First-principles data

Within HSE06, the vacancy–N complex (VZn–NO) in ZnO (charge 0, spin 1/2, about C1 symmetry, nucleus: Zn with 4 O at 1.94 to 2.06 Å, 2.89 Å from the atom with the most spin) (remark: this charge is never the stable one; the isotropic part lacks core polarization) is found to have an isotropic hyperfine coupling constant of ⁶⁷Zn of 0.40 MHz and a ⁶⁷Zn dipolar hyperfine coupling T (A∥ = a_iso + 2T) of 0.72 MHz.